{"compound": "Eu2PO3N", "space_group": "P2_1/m, no. 11", "method": "r²SCAN+rVV10", "magnetic moment [μB per atom]": 2.00}
{"compound": "NaInS2", "space_group": "I4_1/amd, no. 141", "method": "DFT (PBE)", "magnetic moment [μB per atom]": 0.00}
{"compound": "LaYCoMnO6", "space_group": "P-1", "method": "r2SCAN meta-GGA", "magnetic moment [μB per atom]": 0.60}
{"compound": "La3HfSb5", "space_group": "P6_3/mcm, no. 193", "method": "r2SCAN meta-GGA", "magnetic moment [μB per atom]": 0.00}
{"compound": "B2 caesium hydride", "method": "r2SCAN meta-GGA", "magnetic moment [μB per atom]": 0.00}
{"compound": "Mg3MnO4", "space_group": "Pm-3m, no. 221", "method": "r²SCAN+U", "magnetic moment [μB per atom]": 0.00}
{"compound": "wurtz-stannite Li2CdSiS4", "method": "r²SCAN+rVV10", "magnetic moment [μB per atom]": 0.00}
{"compound": "LaPt2Si2", "space_group": "I4/mmm, no. 139", "method": "r2SCAN meta-GGA", "magnetic moment [μB per atom]": 0.00}